Simulation summary

| formula | symmetry | case | theory | zero phonon line (electron capture at charge +3) [eV] | relaxation energy (electron capture at charge +3) [eV] | mean phonon energy (electron capture at charge +3) [meV] | classical barrier to nonradiative capture (electron capture at charge +3) [eV] | emission peak if radiative (electron capture at charge +3) [eV] | emission width at 300 K (electron capture at charge +3) [eV] |
|---|---|---|---|---|---|---|---|---|---|
| thulium oxyiodide (TmOI) | P4/nmm | Tmᵢ | r2SCAN+rVV10 with HSE06 band edges | 2.66 | 0.49 | 31 | 2.36 | 2.16 | 0.40 |